Task: estimate the PBEsol result for Al3InS4 in Pm (remark: doubtful: the cell and its end members may not have kept one structure).
Answer: energy of mixing ΔE_mix (reference states: InS and AlS, both in space group Pnnm) 2.969 meV/atom

Task: estimate the PBEsol result for ordered Al0.5In0.5S in Pmn21 (remark: doubtful: the cell and its end members may not have kept one structure).
Answer: energy of mixing ΔE_mix (reference states: InS and AlS, both in space group Pnnm) -15.34 meV/atom